Simulation summary

When the (11-20) surface of GaInPSb (space group P3m1, no. 156) (film 6.4 angstroms in thickness) is calculated with PBE, the conduction band minimum below the vacuum level is 4.56 eV.
We ran r2SCAN on the (110) surface of periclase (magnesia) (film 4.5 angstroms in thickness) and found that its conduction band minimum below the vacuum level is 2.71 eV. In the lab, MgO (Fm-3m) shows an electron affinity of 1 eV.
We ran PBE+D3(BJ) on a nanosheet of Bi3SbS3Te3 (space group Pm, no. 6) (2-layer) (remark: doubtful) and found that its conduction band minimum below the vacuum level is 4.97 eV.
We ran r2SCAN on the (100) surface of SnGeO4 (space group Cmmm, no. 65) (film 16.3 angstroms in thickness) and found that its conduction band minimum below the vacuum level is 7.29 eV.